With rev-vdW-DF2, we obtain for Si2H6 adsorbed on Si-terminated CoSi2(111) precovered with 3.4 acac per nm² (1.49 nm² cell, acac: acetylacetonate) (remark: the layer has a lower arrangement that the search missed) a maximum Si–H bond distance in the adsorbate of 1.50 angstrom and a r(Si–Si) within the adsorbate of 2.35 angstrom.

Calculations on Si3H8(ads) on (Ni,Si)-terminated NiSi(111) with CO(ads) already present at 8.6 nm⁻² (1.16 nm² surface supercell) with rev-vdW-DF2 (remark: the surface itself rearranges) yield a maximum Si–H bond distance in the adsorbate of 1.51 angstrom and a r(Si–Si) within the adsorbate of 2.35 angstrom.

Calculations on Si2H6 adsorbed on Si-terminated MnP-type RhSi(011) (axes b < a < c) precovered with 4.4 CH2CHCH2 per nm² (1.58 nm² surface supercell) with rev-vdW-DF2 (remark: an adsorbed state may be short-lived) yield a maximum Si–H bond distance in the adsorbate of 1.50 angstrom and a r(Si–Si) within the adsorbate of 2.34 angstrom.